DFT results

Calculations on monoclinic Au2CuPd7Sn2 (space group Cm, monoclinic) with HSE03+SOC yield a density of states N(E) averaged over approximately EF ± 0.4 eV of 0.332 states/eV per atom.
With HSE12s, we obtain for monoclinic TaMo6Cr (space group Cm, monoclinic) a density of states N(E) averaged over approximately EF ± 0.4 eV of 0.417 states/eV per atom.